a-WO3 surface (4.1 OH nm⁻²) representing the native oxide of tungsten, reaction O-H* + Hf(NMe2)4 → O-Hf(NMe2)3* + HNMe2 (Hf(NMe2)4 = tetrakis(dimethylamido)hafnium) at a full inhibitor layer of trimethoxy(propyl)silane (bound by Si(nPr)(OMe)3 + H* → SiC5H13O2* + CH4O; 2.0 per nm²), 1.46 nm² cell, gas at 10 Pa
functional: transition-state theory on optB88-vdW//r2SCAN+rVV10
remark: not checked against measurements; from a constrained structure, not a true saddle; one patch of a glass that a learned potential made; with estimated vibrations
log10 of the reaction probability per collision (250 °C): -13.4